Computed values

cubic ZnS (F-43m) with In/(In+Zn) = 1.56% (4.0×10²⁰ cm⁻³), periodic array of neutral dopants, at the undoped r2SCAN lattice, no spin-orbit coupling / TASK on r2SCAN geometries (remark: not checked against measurements) / mean energy of the minority-spin In s level in the conduction band (above the valence band edge): 3.79 eV / bottom of the minority-spin In s level in the conduction band (above the valence band edge): 3.58 eV / top of the minority-spin In s level in the conduction band (above the valence band edge): 3.84 eV / filling of the minority-spin In s level in the conduction band: 0.0 % / share on In of the minority-spin In s level in the conduction band: 48 %
HfZrO4 (P-1), Pt on Zr's site, an ordered alloy, with the pure elements as reservoirs / r2SCAN with HSE06 band edges (remark: not checked against measurements) / formation energy ΔEf with the Fermi level at the center of the bandgap: 10.52 eV / most stable charge state with the Fermi level at midgap: 0.00 e
cluster of 3 Nb atoms on the bare monoclinic HfO2(-111) surface, unreacted with the surface / r2SCAN+rVV10 (remark: this method missed its lab check; the heaped form may be barely stable, or a saddle) / relative energy of the upright or heaped isomer with respect to the flat-lying isomer: 2.09 eV
the reactant complex of the gas-phase silylation Mo(N(CH3)2)4 + SiH2Cl2 → Mo(N(CH3)2)3(SiHCl2) + HN(CH3)2, singlet / r2SCAN-D4//ωB97X-D3(BJ) (remark: not checked against measurements) / relative enthalpy at 298 K (vs. separated reactants): -13.5 kJ/mol
ZrO2 (P21/c), baddeleyite structure, axes a < b < c, β = 99°, in tension along [100], other stresses relaxed / r2SCAN meta-GGA (remark: this method missed its lab check; the functionals may not fail in the same way; the crystal gives way abruptly) / ideal tensile strength σ_ideal at the first Cauchy stress maximum: 26.0 GPa
H interstitial in amorphous In-Si-O (In:Si = 14:1) / DD-PBE0 (remark: a learned potential made the glass; not checked against measurements) / standard deviation over sites of the (+1/-1) transition level (only hydride configurations counted for charge -1): 0.16 eV
gas-phase reaction e + Co(CF3)(CO)3 → CF3⁺ + Co(CO)3 + 2e / r2SCAN-D4//ωB97X-D3(BJ) (remark: not checked against measurements; the double hybrid and the other functionals disagree; a ground state's spin is unsure) / thermodynamic threshold energy at 0 K: 11.11 eV
interstitial oxygen in amorphous indium gallium zinc oxide (In:Ga:Zn = 2:1:3) / HISS (remark: a learned potential made the glass; not checked against measurements; it may sooner change its charge at some sites; a lower hop is often missed; the sites that gave a value needn't be typical) / standard deviation over sites of the lowest single-hop barrier (charge -2, the spare oxide ion moves on): 0.53 eV
an O vacancy with added 2 H near the interface of SiO2 on relaxed Si0.25Ge0.75(001), 0.0 Å into the amorphous SiO2 from interface 1 / HISS (remark: one site in one model; one charge is only metastable; the passivant doesn't stay bonded at the defect; the same calculation in HSE06 missed its lab check) / thermodynamic charge transition level ε(+2/0) referenced to the Si0.25Ge0.75 valence band maximum: -1.53 eV / thermodynamic charge transition level ε(+1/0) referenced to the Si0.25Ge0.75 valence band maximum: -3.15 eV
(0001) face of ruthenium with 25% of its hcp hollows filled by oxygen in a 2×2 superstructure, surface Ru atom (bonded to 9 Ru, and to C of the adsorbate; 1.2 Å below the adsorbate-free surface's top heavy atom) beside intact adsorbed CF3, coverage 0.99 per nm² / r2SCAN on r2SCAN+rVV10 geometries / Bader effective charge of ruthenium in the ground state: 0.11 e / Bader charge on core-ionised Ru, counting the hole's positive charge: -0.22 e
elemental tantalum (Ta) (Im-3m), in tension along [111], other stresses relaxed / r2SCAN meta-GGA (remark: the structure may change to another form before the highest stress; past the first instability in r2SCAN) / transverse strain ε_[1-10] under an applied tensile strain of 20%: -5.7 %
GeSe2 glass, reaction Se-Se + CH3OH → Se-OCH3 + H-Se of one molecule with one Se-Se bond, at one 2.31 Å bond picked for a low product, with the attacked Se bonded to 1 Se and 1 Ge, and the leaving Se to 1 Se and 1 Ge at an angle of 108° to the bond / r2SCAN+rVV10 (remark: this method missed its lab check on reaction energies; a learned potential made the glass) / reaction free energy (25 °C, 1 bar of each gas): 1.11 eV / reaction free energy (400 °C, 1 bar of each gas): 1.71 eV / reaction free energy (900 °C, 1 bar of each gas): 2.45 eV
h-boron nitride (P63/mmc), aluminum–aluminum defect pair (Al_B–Al_B), at the measured lattice, charge +1, spin 1/2, about C2 symmetry, nucleus: B with 3 N at 1.42 to 1.47 Å, 2.88 Å from the atom with the most spin, mean of 2 alike / PBEsol on HSE06 geometries / ¹¹B Fermi contact term A_iso: -4.37 MHz / ¹¹B anisotropic hyperfine constant b (A∥ = a + 2b): 0.53 MHz / nuclear quadrupole coupling constant of ¹¹B: 3.51 MHz / atomic spin population (Voronoi partitioning): 0.004 electrons
C11b WSi2 with Ru substituted on Si sites at the (103)[010] symmetric tilt grain boundary, most stable site, one solute atom per 1.00 nm² / r2SCAN meta-GGA / r_min(Ru–Si) measured from the solute: 2.19 angstrom / r_min(Ru–W) measured from the solute: 2.76 angstrom / Ru solute charge from Bader analysis: -1.40 e / Voronoi cell volume of the Ru solute: 14.1 Å^3
oxygen vacancy in amorphous indium–tin oxide (In:Sn atomic ratio 5:1), 15 sampled sites that can trap electrons, Fermi level at the conduction band minimum / HSE06 (relaxed in HSE06) (remark: a learned potential made the glass; not checked against measurements) / percentage of sites whose stable charge state is +2: 100 %
WC-type tantalum(III) nitride, vacancy–silver defect pair (V_Ta–Ag_Ta), in the lowest form on its migration path / r2SCAN meta-GGA (remark: not checked against measurements) / lowest eigenvalue of the elastic dipole tensor (positive for lattice expansion): -21.5 eV / intermediate eigenvalue of the elastic dipole tensor (positive for lattice expansion): 4.7 eV / highest principal component of the elastic dipole tensor, P_max (positive for expansion of the host): 5.5 eV
otherwise clean Ge(001)-2×1, strained by −1.5% in its plane, reaction SiH3* → SiH2* + H* (decomposition of an adsorbed fragment; the group's H moves to a surface Ge atom that is two bonds from its site, and its Si atom bonds to a surface Ge atom that is two bonds from its site) at the two atoms of one dimer (Ge-SiH3 and Ge-H), 2.48 nm² cell / r2SCAN+rVV10 (remark: a state with two lone dangling bonds may have a lower, spin-polarized form) / zero-point correction to ΔE_rxn: -0.01 eV
the gas-phase oxidative addition CuI + CH4 → CuH(CH3)I / transition-state theory with Eckart tunneling on ωB97M-V//ωB97X-D3(BJ) (remark: this method missed its lab check on rates; needs a change of spin, so may be far slower; may be far slower at low pressure; a path in another spin may be far faster) / log10 of the high-pressure-limit rate constant (cm³ molecule⁻¹ s⁻¹) for the triplet pathway at 100 °C: -61.4 / log10 of the high-pressure-limit rate constant (cm³ molecule⁻¹ s⁻¹) for the triplet pathway at 200 °C: -50.7 / log10 of the high-pressure-limit rate constant (cm³ molecule⁻¹ s⁻¹) for the triplet pathway at 300 °C: -43.6 / log10 of the high-pressure-limit rate constant (cm³ molecule⁻¹ s⁻¹) for the triplet pathway at 400 °C: -38.5
tin at the coincidence-lattice interface between the (001) faces of W and TiN, substituting on the most compressed W site, one solute atom per 0.80 nm², matched at 8:9 surface cells, rotated by 45°, TiN strained by -0.2% and -0.2% / r2SCAN meta-GGA (remark: not checked against measurements; an idealized interface, with no sites tried inside the TiN) / E_seg relative to a substitutional site in bulk W (negative if bound): -1.83 eV
hafnon (hafnium(IV) silicate), oxygen-site nitrogen (N_O), net spin 2 μB at charge +3 and 1 μB at charge +2, in a metastable form at charge +2 / r2SCAN meta-GGA (remark: one charge is never the lowest (negative U); the same atoms are lower as another defect; the spin is unsure; this method missed its lab check) / (3+/2+) charge transition level above the VBM: 0.80 eV / (3+/2+) charge transition level below the CBM: 5.20 eV
the transition state of the gas-phase ligand exchange GaH2(C2H5) + SiH4 → GaH3 + SiH3CH2CH3, singlet path / ωB97X-D3(BJ) / breaking Ga–C bond length: 2.15 angstrom / breaking-bond Ga-C MBO: 0.52 / breaking Si–H bond length: 1.73 angstrom / breaking-bond Si-H MBO: 0.41 / length of the developing gallium–hydrogen bond: 1.66 angstrom / Mayer bond order of the forming Ga-H bond: 0.49
amorphous InGaZnO_x (In/Ga/Zn molar ratio 1/1/4), In atom (bonded to 5 O at 2.04 to 2.25 Å), defect-free, quenched sample 6 / HSE06 on r2SCAN geometries (remark: such values missed their lab check, which had only other elements; a learned potential made the glass; the sign means little, as η is near 1) / ¹¹⁵In quadrupole coupling C_Q (eQV_zz/h): -285 MHz
In-Ga-O in the amorphous phase (In:Ga at. ratio 3:1), O atom (bonded to 4 In; 3.25 Å from the defect) at two interstitial H from a split H2 (charge 0; as one H on metal and a hydroxyl; the metals nearest to either H are In at 1.9 Å, In at 2.4 Å, Ga at 2.4 Å, In at 2.5 Å and In at 2.9 Å) / r2SCAN meta-GGA (remark: not checked against measurements; a learned potential made the glass; with the core hole its sign may differ) / O 1s XPS binding energy shift (initial-state approximation) referenced to the mean of all O sites in the defect-free film: 0.72 eV / initial-state O 1s core-level binding energy shift relative to the same atom in the defect-free structure: 0.17 eV
(2×1)-reconstructed Si(100) surface with one Si–OH and one Si–H per dimer, all Si–OH on the same side of the row, Sn atom (in C6H18N3Sn; bonded to 3 N, and to O of the surface) of the adsorbed product of the step O-H* + Sn(NMe2)4 → O-Sn(NMe2)3* + HNMe2, coverage 0.85 per nm² / r2SCAN on r2SCAN+rVV10 geometries (remark: the surface is metastable, as it has a lower form; the product may have lower forms; less sure, as electrons probably drifted into a level that the hole pulls down) / Bader charge on core-ionised Sn, counting the hole's positive charge: 2.39 e / adsorbate's uptake of Bader electrons in response to core ionisation (overstates the charge transfer): 0.24